| crystal | space group | functional | enthalpy of formation [eV atom⁻¹] |
|---|---|---|---|
| ZrTiIr6 | P4/mmm | PET-MAD-S 1.6 (machine-learned potential) | -0.79 |
| TiS₃ (titanium trisulfide) | P2₁/m | rVV10 | -1.13 |